When the complex formed by oxygen-site chlorine and the oxygen vacancy in monoclinic zirconium dioxide (space group P21/c, monoclinic) (charge 0, spin 1/2, on the O site with 3 Zr at a mean 2.09 Å and the O site with 3 Zr at a mean 2.09 Å, about C1 symmetry, nucleus: Zr with 7 O at 2.06 to 2.25 Å, 3.36 Å from the atom with the most spin) is calculated with hybrid DFT (HSE06) (remark: hardly checked against measurements for such a metal; much of the isotropic part may be the PAW potential's error; the isotropic part is numerically unsure by about 3 MHz; the orbital term is left out, and may be large; the isotropic part lacks core polarization), the ⁹¹Zr isotropic hyperfine coupling constant is -5.87 MHz.